First-principles data

[r²SCAN-D4//ωB97X-D3(BJ)] intermediate of the gas-phase ligand exchange Rh(C2H4)2(acac) + AlH3 → RhH(C2H4)2 + AlH2(acac), singlet, with both the old and the new bonds; acac: acetylacetonate (remark: not checked against measurements): relative enthalpy ΔH at 298 K (isolated reactants taken as zero) = -154.7 kJ mol⁻¹
[PW6B95-D3(BJ)//ωB97X-D3(BJ)] intermediate of the gas-phase reaction SiCl(CH3)3 + Si(NH2)4 → Si(CH3)3(NHSi(NH2)3) + HCl, singlet, whose only reacting bonds are the old H-N and the new Si-N; second reactant: a molecular model of an amino group; surface modeled: silicon nitride (remark: not checked against measurements): relative enthalpy ΔH at 298 K (isolated reactants taken as zero) = 10.5 kJ mol⁻¹
[ωB97M-V//ωB97X-D3(BJ)] the reactant complex of the gas-phase ligand exchange SiH(N(CH3)2)3 + AlH3 → SiH2(N(CH3)2)2 + AlH2(N(CH3)2), singlet (remark: not checked against measurements): relative enthalpy ΔH at 298 K (isolated reactants taken as zero) = -112.1 kJ mol⁻¹
[PW6B95-D3(BJ)//ωB97X-D3(BJ)] the reactant complex of the gas-phase ligand exchange Rh(MeCp)(chd) + AlH3 → RhH(chd) + AlH2(MeCp), singlet; chd: 1,3-cyclohexadiene (remark: not checked against measurements): relative enthalpy ΔH at 298 K (isolated reactants taken as zero) = -57.3 kJ mol⁻¹